Computed values

ZrO₂ in the centrosymmetric, antipolar orthorhombic Pbca structure (in-plane cell vectors of the polar phase's (001) plane scaled by +1% biaxial strain, own orientation of lowest energy) was studied in r²SCAN+rVV10, where its effective coordination number of Zr equals 6.8, its mean bond length of Zr equals 2.156 Å, its effective coordination number of O equals 3.4 and its mean bond length of O equals 2.154 Å.

Zr-substituted perovskite SrTiO₃ (1 Zr on Ti sites per 4 formula units) (biaxially strained (001) film, ε = -2%, space group P4) was studied in r²SCAN+rVV10 (remark: not checked against measurements; for one orientation of the dopants), where its effective coordination number of Zr equals 6, its largest displacement of Zr from its ideal site equals 0.03 Å, its mean bond length of Ti equals 1.937 Å, its shortest bond of Ti equals 1.846 Å, its effective coordination number of Ti equals 5.7 and its largest displacement of Ti from its ideal site equals 0.16 Å.

orthorhombic (oIII, Pca2_1) ZrO₂ with 3.12% of its oxygen sites left vacant without charge compensation ((001)-oriented film, -2% biaxial strain, Zr₃₂O₆₂ supercell) was studied in r²SCAN+rVV10, where its effective coordination number of Zr equals 6.5, its mean bond length of Zr equals 2.128 Å, its effective coordination number of O equals 3.4 and its mean bond length of O equals 2.126 Å.

Zr-alloyed anatase TiO₂ with 1 Zr on the Ti sublattice per 8 formula units (biaxially strained (001) film, ε = +2%, space group P2) was studied in r²SCAN+rVV10 (remark: not checked against measurements), where its effective coordination number of Zr equals 6, its largest displacement of Zr from its ideal site equals 0.02 Å and its largest displacement of O from its ideal site equals 0.14 Å.

Zr-substituted perovskite BaTiO₃ (3 Zr on Ti sites per 8 formula units) (one SQS supercell relaxed to zero stress, Cm symmetry) was studied in r²SCAN+rVV10 (remark: not checked against measurements), where its effective coordination number of Zr equals 5.9, its largest displacement of Zr from its ideal site equals 0.06 Å, its mean bond length of Ti equals 1.932 Å, its shortest bond of Ti equals 1.838 Å, its effective coordination number of Ti equals 4.8 and its largest displacement of Ti from its ideal site equals 0.23 Å.

a (001) superlattice of rutile TiO2 and ZrO2 (7 and 1 cation planes in turn, stress-free, space group Pmna) was studied in r²SCAN+rVV10 (remark: not checked against measurements), where its effective coordination number of Zr equals 6, its largest displacement of Zr from its ideal site equals 0.00 Å and its largest displacement of O from its ideal site equals 0.13 Å.

Zr-doped tetragonal HfO₂ (P42/nmc) with 25% of the cation sites substituted (zero stress, one Hf₂₄Zr₈O₆₄ special quasirandom structure (SQS)) was studied in r²SCAN+rVV10, where its effective coordination number of Zr equals 6.7, its mean bond length of Zr equals 2.152 Å, its effective coordination number of Hf equals 6.6, its mean bond length of Hf equals 2.140 Å, its effective coordination number of O equals 3.3 and its mean bond length of O equals 2.143 Å.

Within r²SCAN+rVV10, Ruddlesden-Popper Ba2ZrO4 ((001) film at +2% biaxial strain, space group P42/ncm) (remark: not checked against measurements) is found to have an effective coordination number of Zr of 6, a largest displacement of Zr from its ideal site of 0.00 Å and a largest displacement of O from its ideal site of 0.10 Å.